[r2SCAN+rVV10] OH-terminated amorphous SiO2 (4.1 OH nm⁻²), band of the twist of CH2 bonded to C and N (mixed with the wag of CH2 bonded to C and N; one mode per cell) at the reacting site after the step (O)2Hf(NEtMe)2* + H2O → (O)2Hf(NEtMe)(OH)* + HNEtMe (earlier: Hf(NEtMe)4 binds at O-H and loses NEtMe as HNEtMe, then the grafted group loses NEtMe as HNEtMe to another O-H), 1.5 nm² cell (remark: not checked against measurements; one small patch, and a learned potential made the glass; the product may have lower forms): I_IR per cell (E ⊥ surface) = 2.3 km/mol